First-principles data

[DFT-LDA] indium and niobium co-doped ZrO2, monoclinic P21/c polymorph, 6.25% and 6.25% of cation sites respectively, stress-free, Zr28In2Nb2O64 SQS supercell, one configuration (remark: not checked against measurements): total energy difference with respect to the polar Pca2_1 polymorph = -32.1 meV per formula unit
[GGA-PBEsol] antipolar orthorhombic (Pbca) Hf0.5Zr0.5O2 with Sc on 6.25% of the cation sites and Ta on 6.25% of the cation sites, stress-free, one quasi-random Hf14Zr14Sc2Ta2O64 cell (remark: not checked against measurements): total energy difference with respect to the polar Pca2_1 polymorph = -12.9 meV per formula unit
[DFT-LDA] lanthanum and tantalum co-doped HfO2, monoclinic P21/c polymorph, 12.5% and 12.5% of cation sites respectively, stress-free, Hf24La4Ta4O64 SQS supercell, one configuration (remark: not checked against measurements; the polar phase is strongly distorted): total energy difference with respect to the polar Pca2_1 polymorph = -2.4 meV per formula unit
[r²SCAN] m-ZrO2 (P21/c) with 12.5 cat.% Ce filling consecutive cation layers one by one along the polar phase's a axis, no external stress, supercell composition Zr28Ce4O64 (remark: not checked against measurements): total energy difference with respect to the polar Pca2_1 polymorph = -32.0 meV per formula unit
[DFT-LDA] antipolar orthorhombic (Pbca) HfO2 with Gd on 6.25% of the cation sites, Si on 3.12% of the cation sites and compensating vacancies on 1.56% of the O sites, stress-free, one quasi-random Hf29Gd2SiO63 cell (remark: not checked against measurements): total energy difference with respect to the polar Pca2_1 polymorph = -13.6 meV per formula unit
[GGA-PBEsol] tetragonal P42/nmc ZrO2 with Mn substituting 6.25% of the cation sites and charge-compensating vacancies on 3.12% of the O sites, stress-free, Zr30Mn2O62 SQS supercell, one configuration (remark: the same calculation in r2SCAN+rVV10 missed its lab check): total energy difference with respect to the polar Pca2_1 polymorph = -8.4 meV per formula unit
[DFT-LDA] monoclinic (P21/c) HfO2 with Al on 12.5% of the cation sites, Ce on 6.25% of the cation sites and compensating vacancies on 3.12% of the O sites, stress-free, one quasi-random Hf26Al4Ce2O62 cell (remark: not checked against measurements): total energy difference with respect to the polar Pca2_1 polymorph = -42.8 meV per formula unit
[DFT-LDA] monoclinic (P21/c) Hf0.5Zr0.5O2 with In on 12.5% of the cation sites and Ta on 12.5% of the cation sites, stress-free, one quasi-random Hf12Zr12In4Ta4O64 cell (remark: not checked against measurements): total energy difference with respect to the polar Pca2_1 polymorph = -33.0 meV per formula unit
[HSE06 on r2SCAN+rVV10 geometries] monoclinic (P21/c) ZrO2 with Ca on 3.12% of the cation sites and compensating vacancies on 1.56% of the O sites, stress-free, one quasi-random Zr31CaO63 cell (remark: not checked against measurements): total energy difference with respect to the polar Pca2_1 polymorph = -57.9 meV per formula unit
[r²SCAN] monoclinic HfO2, space group P21/c, doped with bismuth (12.5% of cation sites) and containing 3.12% compensating oxygen vacancies, stress-free, Hf28Bi4O62 SQS supercell, one configuration (remark: not checked against measurements): total energy difference with respect to the polar Pca2_1 polymorph = -28.1 meV per formula unit
[HSE06 on r2SCAN+rVV10 geometries] Nb,N-codoped t-Hf0.5Zr0.5O2 (P42/nmc) with 12.5% Nb on the cation sublattice and 6.25% N on the anion sublattice, stress-free, Hf14Zr14Nb4O60N4 SQS supercell, one configuration (remark: the same calculation in r2SCAN+rVV10 missed its lab check): total energy difference with respect to the polar Pca2_1 polymorph = 38.5 meV per formula unit
[HSE06 on r2SCAN+rVV10 geometries] antipolar orthorhombic (Pbca) Hf0.5Zr0.5O2 with Al on 6.25% of cation sites, compensating vacancies on 1.56% and uncompensated vacancies on 3.12% of O sites, stress-free, Hf15Zr15Al2O61 SQS supercell, one configuration (remark: not checked against measurements): total energy difference with respect to the polar Pca2_1 polymorph = 8.7 meV per formula unit
[GGA-PBEsol] antipolar Pbca polymorph of ZrO2 containing 3.12% tantalum in its cation sublattice and 1.56% nitrogen in its anion sublattice, stress-free, Zr31TaO63N SQS supercell, one configuration (remark: not checked against measurements): total energy difference with respect to the polar Pca2_1 polymorph = -9.9 meV per formula unit
[r²SCAN] monoclinic (P21/c) ZrO2 with Ti on 6.25% of the cation sites, stress-free, one quasi-random Zr30Ti2O64 cell (remark: not checked against measurements): total energy difference with respect to the polar Pca2_1 polymorph = -52.2 meV per formula unit
[r²SCAN] ZrO2:La,Ce (antipolar Pbca, La = 12.5% of cations, Ce = 6.25% of cations, compensating V_O = 3.12% of O sites), stress-free, Zr26La4Ce2O62 SQS supercell, one configuration (remark: not checked against measurements; the polar phase is strongly distorted; the antipolar phase is strongly distorted): total energy difference with respect to the polar Pca2_1 polymorph = 7.2 meV per formula unit
[DFT-LDA] Y-doped t-Hf0.5Zr0.5O2 (P42/nmc) with 6.25% cation substitution, 1.56% charge-compensating and 1.56% uncompensated O vacancies per O site, stress-free, Hf15Zr15Y2O62 SQS supercell, one configuration (remark: the same calculation in r2SCAN+rVV10 missed its lab check): total energy difference with respect to the polar Pca2_1 polymorph = -3.6 meV per formula unit